| Crystal | Space group | System | Theory | Remark | Result |
|---|---|---|---|---|---|
| orthorhombic Sb2Se3 | No. 62 | point defect Ag(i) | DD-RSH-CAM | - | distance from the Ag atom to its nearest neighbour, Se (charge +3) 2.55 Å; distance from the Ag atom to its nearest neighbour, Se (charge +1) 2.52 Å; distance from the Ag atom to its nearest neighbour, Se (charge -1) 2.64 Å |
| orthorhombic GeAsSe | No. 52 | point defect Ag(i) | DD-RSH-CAM | this charge state isn't settled | distance from the Ag atom to its nearest neighbour, Se (charge +1) 2.57 Å; distance from the Ag atom to its nearest neighbour, Se (charge -1) 2.57 Å; distance from the Ag atom to its nearest neighbour, Se (charge -2) 2.56 Å |